Calculations on gaseous CF3NF2 (name: pentafluoromethylamine) with binary-encounter-Bethe (BEB) theory on Hartree-Fock orbitals with an ωB97M-V threshold (remark: not checked against measurements) yield a Maxwellian electron-impact ionization rate coefficient at Te = 2 eV of 1.5e-17 m³/s, a Maxwellian electron-impact ionization rate coefficient at Te = 3 eV of 2.1e-16 m³/s, a Maxwellian electron-impact ionization rate coefficient at Te = 5 eV of 2.5e-15 m³/s and a Maxwellian electron-impact ionization rate coefficient at Te = 10 eV of 2.3e-14 m³/s.